DFT results

At the one-shot HSE06 on r2SCAN+rVV10 orbitals and geometries level, a free-standing (001) film of 6 cation layers cut from antipolar orthorhombic (Pbca) Hf0.5Zr0.5O2 (indexed on a 10.0 × 5.2 × 5.1 Å cell, Hf and Zr in alternate planes, bare, doped with 1 La for Hf and 1 interstitial H per 53 Å² cell, dopants in the middle layers) (remark: not checked against measurements; includes a rearrangement of a face) shows a solution energy (taking up hexagonal La2O3 and H2O and giving off monoclinic HfO2) of 0.519 eV per La.

At the PBEsol on r2SCAN+rVV10 geometries level, a vacuum-separated HfO2 (-111) slab containing 6 cation layers and constructed from the monoclinic structure (space group P21/c) (2×1 cell, bare faces, 2 lanthanum in place of hafnium and 1 oxygen vacancy per 87 Å² cell, dopants in the middle layers) (remark: not checked against measurements) shows a solution energy (taking up hexagonal La2O3 and giving off monoclinic HfO2) of 1.098 eV per La and a magnitude of the change on doping in the vacuum-level step of 0.36 eV.

At the one-shot HSE06 on r2SCAN+rVV10 orbitals and geometries level, a vacuum-separated ZrO2 (-111) slab containing 6 cation layers and constructed from the monoclinic structure (space group P21/c) (bare film, 1 Zr replaced by La and 1 O replaced by F per 44 Å², dopants one cation layer below the surface) (remark: not checked against measurements) shows a solution energy (taking up hexagonal La2O3 and HF and giving off monoclinic ZrO2 and H2O) of -0.059 eV per La.